DFT results

Within MACE-MPA-0 (machine-learned potential), Ba2CuO2Te (P4/mmm, no. 123) is found to have an E_f of -1.8 eV per atom.
TiNbRu2 (P4/mmm, no. 123) was studied in GGA-PBE, where its volume equals 15 Å³ per atom.